DFT results

Hf2VTe2 (I4/mmm) / r2SCAN+rVV10 / crystallographic density D_x 9.38 g/cm3 / energy above the convex hull of competing phases 37 meV per atom / E_coh 5.28 eV/atom / DOS at E_F 0.46 per eV per atom
zirconium chloride ZrCl (Fm-3m), NM calculation / r2SCAN meta-GGA / crystallographic density D_x 5.80 g/cm3 / E_coh 3.89 eV/atom / DOS at E_F 0.86 per eV per atom
La2Ir2Sn (C2/c) / r2SCAN+rVV10 / crystallographic density D_x 11.08 g/cm3 / energy above the convex hull of competing phases -6 meV per atom / E_coh 6.28 eV/atom / DOS at E_F 0.56 per eV per atom
cadmium indium selenide CdIn2Se4 (I-42m) / r2SCAN meta-GGA / crystallographic density D_x 5.35 g/cm3 / energy above the convex hull of competing phases -24 meV per atom / E_coh 3.02 eV/atom [lab value: CdIn2Se4 (tetragonal pseudocubic, P-42m): density 5.54 g/cm³]